Simulation summary

a collision-limit estimate on PBE0-D3(BJ) predicts that the gas-phase reaction SnFCl3 → SnFCl2 + Cl (remark: not checked against measurements) has a log10 of the upper limit to the high-pressure-limit rate constant (s⁻¹) at 200 °C of -20.3, a log10 of the upper limit to the high-pressure-limit rate constant (s⁻¹) at 300 °C of -13.7 and a log10 of the upper limit to the high-pressure-limit rate constant (s⁻¹) at 400 °C of -9.1. r2SCAN with semicore states gives an O atom (bonded to 2 In, 1 Ga and 1 Zn at 1.89 to 2.43 Å) in amorphous InGaZnO4 (cooled at 3 K/ps) (defect-free, quenched sample 5) (remark: such values missed their lab check; a learned potential made the glass) a ¹⁷O quadrupolar coupling constant C_Q of 3.10 MHz. LC-ωPBE-D3(BJ)/SMD//B3LYP-D4 gives the aqueous cleavage of the B-N bond of B(OH)2-NHBH2 (a cluster model of boron nitride) by acid hydrolysis with H3O⁺ (associative pathway, 3 additional explicit waters, etchant concentration 1 mol/L) (remark: this method missed its lab check; probably too high, as the hydronium must stay beside the bond) an activation free energy at 25 °C (largest rise from the reactants or any earlier minimum) of 99.8 kJ mol⁻¹ and a log10 of the reaction rate per bond in 1/s from the Eyring equation at 25 °C with 1 M etchant of -4.7. rev-vdW-DF2 gives AlH3/CoAl(110) with mixed Al/Co termination (remark: this method missed its lab check on binding energies) a harmonic-oscillator adsorption free energy at 10 Pa, 200 °C of -2.48 eV, a harmonic-oscillator adsorption free energy at 10 Pa, 300 °C of -2.25 eV and a harmonic-oscillator adsorption free energy at 10 Pa, 400 °C of -2.02 eV. ωB97M-V//PBE0-D3(BJ) predicts that the gas-phase reaction Ta(NtBu)F3 → Ta(NtBu)F2 + F has a BDE at 298 K of 621.9 kJ mol⁻¹, a ΔG_r at 298 K and 1 bar of 573 kJ mol⁻¹, a ΔG_r at 500 K and 1 bar of 539 kJ mol⁻¹ and a ΔG_r at 700 K and 1 bar of 507 kJ mol⁻¹. r2SCAN+rVV10//rev-vdW-DF2 predicts that N2 adsorbed on Co/Si-terminated CoSi(100) (remark: the same calculation in rev-vdW-DF2 missed its lab check; the slab's lower magnetic state isn't used) has an adsorption energy E_ads (negative = bound) of -1.11 eV and a formation energy relative to NH3(g) and H2(g) of 0.88 eV. rev-vdW-DF2 gives a 5-atom Rh cluster on bare rutile TiO2(110) (lowest form found, unreacted with the surface) (remark: the same calculation in r2SCAN+rVV10 missed its lab check; depends on the slab's thickness) an energy gain per atom on clustering of isolated adatoms (positive if clustering is favorable) of 1.31 eV, an adatom detachment energy (one atom, final state an isolated adatom) of 2.07 eV, an energy per atom relative to the bulk metal of 1.96 eV, a mean adsorption energy per atom relative to free atoms (positive = exothermic) of 4.15 eV and an energy required to break up into separate 3- and 2-atom clusters on the surface of 2.60 eV. r2SCAN + a Boltzmann size-effect model gives delta-Al3Ni2 (single-crystalline, (10-10) top surface, I ∥ [-12-10], specularity parameter p = 0 at all surfaces) (remark: not checked against measurements; its bulk resistivity comes from a calculation that missed its lab check) a 295 K resistivity of a square nanowire, 5 nm × 5 nm cross-section of 26.2 micro-ohm cm, a 295 K resistivity of a square nanowire, 10 nm × 10 nm cross-section of 15.5 micro-ohm cm and a 295 K resistivity of a square nanowire, 20 nm × 20 nm cross-section of 9.95 micro-ohm cm. rev-vdW-DF2 predicts that the reaction Ni(CH3C(O)CHC(CH2)O)* → Ni* + CH3C(O)CHC(CH2)O* on Ni/Si-terminated NiSi(111) has a stretched Ni-O bond length in the TS geometry (bond breaking) of 2.42 Å, a rigid-slab imaginary frequency at the first-order saddle point, given as a positive number of 70 1/cm, a net Bader charge on the adsorbate in the activated complex of -1.58 e and a zero-point energy contribution to the forward activation barrier of -0.03 eV. r2SCAN+rVV10 predicts that the reaction O-H* + Hf(OiPr)4 → O-Hf(OiPr)3* + iPrOH (Hf(OiPr)4 = tetraisopropoxohafnium) on OH-covered wurtzite CoO(0001) (5.7 bridging OH/nm²) as a model for the native oxide on Co (1.40 nm² surface unit cell) has a d_TS(H–O) of the bond formed in the reaction of 1.14 Å, a d_TS(Hf–O) of the bond formed in the reaction of 2.20 Å, a d_TS(O–H) of the bond cleaved in the reaction of 1.30 Å, a d_TS(Hf–O) of the bond cleaved in the reaction of 2.20 Å, a lower bound on the saddle-point imaginary frequency of 774 1/cm and a zero-point correction to the TS energy referenced to the separated reactants of -0.06 eV. r2SCAN-D4//PBE0-D3(BJ) predicts that the gas-phase reaction CH3NHCN → CH3NCN + H (remark: not checked against measurements) has a reaction enthalpy at 298 K of 348.2 kJ mol⁻¹. PBEsol on r2SCAN geometries predicts that shear displacement of 1/3[20-2-1] across the (01-12) slip plane in gallium oxide (Ga2O3) [#167] (cut between adjacent atomic planes with a spacing of 1.43 Å) (remark: not checked against measurements) has a γ_us (normal relaxation only) of 3265 mJ/m².